r2SCAN gives NiAs-type SnCu (P63/mmc) a density of states within about 0.4 eV of the Fermi level of 0.339 states/eV per atom.

PBEsol predicts that a neutral Al vacancy (next to 11 Al and 1 Ni) in NiAl7 (P-1) (32-atom cell) has a density of states within about 0.4 eV of the Fermi level of 0.432 states/eV per atom.

PBEsol gives La2Sb (I4/mmm) a density of states within about 0.4 eV of the Fermi level of 1.149 states/eV per atom.

WC gives Zr$_2$W$_2$C$_3$ (R3m, #160) a density of states within about 0.4 eV of the Fermi level of 0.379 states/eV per atom.